DFT results

1. Sn2SeI2 [R-3m]: r2SCAN+rVV10 (remark: without LO-TO splitting) highest phonon wavenumber at q = 0 (without LO–TO splitting) 150 cm⁻¹
2. NbO5P [P4/n]: r²SCAN (remark: without LO-TO splitting) highest phonon wavenumber at q = 0 (without LO–TO splitting) 1171 cm⁻¹
3. CdAlSbTe [R3m]: r²SCAN (remark: without LO-TO splitting) highest phonon wavenumber at q = 0 (without LO–TO splitting) 302 cm⁻¹
4. SbSI [P3m1]: r2SCAN+rVV10 (remark: without LO-TO splitting) highest phonon wavenumber at q = 0 (without LO–TO splitting) 254 cm⁻¹